Formula & System & Functional & Remark & min E$_{seg}$ vs. substitutional solute in bulk RuAl (E$_{seg}$ < 0: segregation favored) [eV] \\
\hline
Al-site Mn at the [1$\bar{1}$0] symmetric tilt Σ3 (112) grain boundary in CsCl-type RuAl & 1 solute atom per 0.87 nm² & r2SCAN & not checked against measurements; the host has moments that may be an artifact & -0.11 \\